| Compound | Symmetry | System | Method | Result |
|---|---|---|---|---|
| Na2MnO3 | C2/m | - | r2SCAN+rVV10 | shear modulus 80 GPa; Young's modulus 197 GPa |
| (011) LuNiRu surface | Imma | slab: large | RPBE | adsorption energy of H2O by RPBE -0.77 eV; adsorption energy of NH3 by RPBE -0.83 eV; adsorption energy of H2O less that of NH3 by RPBE 0.062 eV |